Simulation summary

* amorphous Al2O3 with 7.2 F per nm², etch step HBr(g) → Br (on 1 Al) + H (on 1 O), with the surface's O-Al and O-Al parted (HBr splitting its H-Br bond, starting over Al and O), 1.11 nm² cell: r²SCAN+rVV10 (remark: one patch of a glass that a learned potential made; the surface is metastable, as it has a lower form) highest occupied level of the slab relative to the vacuum level before reaction -8.39 eV, LUMO level of the slab before the etch step (E$_{vac}$ = 0) -3.91 eV, out-of-plane dipole change per cell at the transition state (relative to the surface before reaction, positive outwards) 0.00 e Å
* Ge(100)-(2×1):H with one H per dimer atom, etch step (*Ge)2GeF2 + HF(g) + NH3(g) → (*Ge)GeF3 + *GeH + NH3(g) (HF breaking the Ge-Ge back bond, with NH3 as the proton's relay; once the site has reacted with 1 HF), 1.28 nm² supercell: r²SCAN+rVV10 (remark: its k-points omit Γ, so the gap may be too wide) highest occupied level of the slab relative to the vacuum level before reaction -5.26 eV, LUMO level of the slab before the etch step (E$_{vac}$ = 0) -3.79 eV, slab HOMO energy vs. vacuum after reaction, with any gas-phase product removed -5.47 eV, lowest unoccupied energy level of the slab relative to vacuum after the reaction step and removal of any gaseous product -3.99 eV
* amorphous SiO$_{2}$ with a surface OH density of 4.1 nm⁻², reaction O-H* + O-Mg(OH)* → (O)2Mg* + H2O (condensation; following O-H* + MgCp2 → O-Mg(C5H5)* + CpH and then O-Mg(C5H5)* + H2O → O-Mg(OH)* + CpH; the grafted Mg is bonded to one O and two OH of the surface), 1.45 nm² surface cell: r²SCAN+rVV10 (remark: one patch of a glass that a learned potential made; the starting surface has a lower form) slab HOMO energy vs. vacuum after reaction (any gas-phase product removed) -7.60 eV, slab LUMO energy relative to vacuum after the reaction step (any gaseous product removed) -1.87 eV, change in outward dipole moment per cell from the pre-reaction to the post-reaction surface (any gaseous product removed) -0.02 e Å
* otherwise chlorine-terminated Si(001)-2×1 surface, reaction GeH3SiH3(g) → GeH2SiH3* + H* (dissociative adsorption) at the two atoms of one dimer (bare Si and bare Si), 2.36 nm² surface cell: r²SCAN+rVV10 (remark: its k-points omit Γ, so the gap may be too wide) highest occupied level of the slab relative to the vacuum level before the reaction -6.07 eV, vacuum-aligned lowest empty level of the slab before the surface reaction -4.90 eV
* β-Si3N4(0001) with 6.0 NH2 and 6.0 NH per nm², reaction N-H* + W(NtBu)2(NMe2)2 → N-W(NtBu)(NHtBu)(NMe2)2* (addition across a double bond), 1.50 nm² cell: r²SCAN+rVV10 highest occupied level of the slab relative to the vacuum level before the reaction -4.24 eV, vacuum-aligned lowest empty level of the slab before the surface reaction -0.54 eV, surface-normal dipole of the simulation cell at the TS minus that of the surface before reaction (positive outwards) 0.15 e Å